DFT results

InGa3Al2N6 (P31m), neutral indium antisite on the aluminum site, 36-atom supercell / DD-r2SCANH / computed largest eigenvalue gap in the neighborhood of the Fermi level: 3.743 eV / computed energy gap between occupied and unoccupied states: 3.743 eV
Ta4Mo5 (I4/mmm) / r2SCAN+SOC / cell volume per atom: 16.6 A^3/atom
haydeeite (MgH6Cu3O6Cl2), neutral oxygen-site vacancy, 36-atom cell, chemical potentials of the pure elements / MACE-MPA-0 (machine-learned potential) / defect formation enthalpy ΔH_f: 3.27 eV
Mg3La3Pt2Pd(10-10) surface (P-62m), d_slab = 13.2 Å / r2SCAN / specific surface energy: 1.05 J/m^2
Ti6CoNi5 (C2/m) / PBEsol (remark: doubtful: the cell and its end members may not have kept one structure) / ΔE_mix vs. Immm TiCo and Immm TiNi: 3.621 meV/atom
MgZr3Ir2NiAl2 (Amm2) / optB88-vdW / computed electronic band gap: 0.00 eV
LaAuIn5 (P4/mmm) / vdW-DF-C09 / N(E) within ~0.4 eV of E_F: 0.452 states/eV per atom
PdNi2B (Cmcm) / r2SCAN / formation energy: -0.20 eV per atom
α-dititanium trioxide, manganese substitutional on titanium, 1/16 substitution / r2SCAN / energy of substitution: 1.93 eV
Ti4AlN3 MAX phase, tantalum substitutional on aluminum, 25% Ta doping / r2SCAN / unit-cell parameter a: 2.978 angstrom / lattice parameter c: 23.65 angstrom / mean dopant-site bond length (CN = 12): 2.991 angstrom / atomic volume change ΔΩ/Ω_0: 0.926 %
GeSeTe (P3m1), sheet, 1 layer / r2SCAN+D3(BJ) / mean nearest-neighbour distance: 2.648 angstrom / geometric thickness (center to center of the outermost atoms): 3.261 angstrom / unit-cell parameter a: 3.690 angstrom
WSi2C3 (P3m1), tin substitutional on carbon (next to 1 Si and 3 W), 16.7% Sn doping / r2SCAN / N(E) within ~0.4 eV of E_F: 0.321 states/eV per atom
WRhAl2 (Cmmm) / PBEsol / Debye temperature from elastic wave velocities: 385.8 K
Fe5Pt4Pd(110) surface (P2/m), d_slab = 9.2 Å / r2SCAN / specific surface energy: 2.19 J/m^2
V4AuAsN2(11-20) surface (P-6m2), d_slab = 7.5 Å / PBEsol / N(E) within ~0.2 eV of E_F: 0.825 states/eV per atom
CaRhN (P4/mmm) / HSE06 / N(E) within ~0.2 eV of E_F: 0.291 states/eV per atom / Fermi velocity averaged over the Fermi surface: 9.446 10⁵ m/s